Calculations on Hf₂ZrTiN₂ (Amm2) with r2SCAN+D3(BJ) yield a density of states within about 0.2 eV of the Fermi level of 0.407 states/eV per atom.

Calculations on BaCaGa (P4/nmm) with DFT-r2SCAN yield a resistivity from phonons at 300 K (in the basal plane) of 31.28 μΩ cm, a resistivity from phonons at 300 K (along c) of 177.0 μΩ cm, an electron-phonon coupling constant λ of 0.360 and an electrons' mean free path at 300 K of 5.562 nm.

Calculations on V₄CN₃ (Pmm2) with DFT-PBEsol yield an elastic Debye temperature of 1000 K.

With DFT-r2SCAN, we obtain for K₂PbSe₂O₈ (R3̄m) (-2.4% biaxial strain in the (11-20) plane, other dimensions held) a lowest optical phonon at the zone centre (negative if imaginary) of 20.53 cm⁻¹, a mean electronic relative permittivity of 3.160 and a long-wavelength refractive index (mean over directions) of 1.778.

With PET-MAD-S 1.6 (machine-learned potential), we obtain for Zr6Ti4AgAu (I4/mmm) (remark: without LO-TO splitting) a highest zone-center phonon frequency of 210 cm-1.

With TM, we obtain for NaAlVO4 (I-4) a net magnetic moment of 0.14 μB/atom.

Calculations on Y₆WO₁₂ (R3̄) (+1.2% uniaxial strain along [0001]) with DFT-HSE06 (remark: without LO-TO splitting) yield a highest zone-center phonon frequency of 809 cm-1.

With BLYP, we obtain for Sr₄Sb₂O (I4mm) (+2.4% biaxial strain in the (001) plane, other dimensions held) a calculated band gap of 1.19 eV.